{"compound": "Ni adatom on Cu(110)", "method": "r2SCAN+rVV10", "shortest distance to an Cu atom at the transition state of the lowest-barrier hop [Å]": 2.28, "height above the topmost atom of the clean surface at the saddle point of the lowest-barrier hop [Å]": 1.04, "q_Bader(TS), lowest-barrier hop [e]": 0.05, "absolute value of the Hirshfeld-projected spin moment on the adatom, easiest-hop TS [μB]": 0.94}